Stillinger-Weber (force field) predicts that Hg3Zn2Se2Te3 (R3m) (+2.4% uniaxial strain along [11-20]) has a volume of 29 Å³ per atom.

r2SCAN gives trigonal Al2NP (P3m1) a volume of 15 Å³ per atom.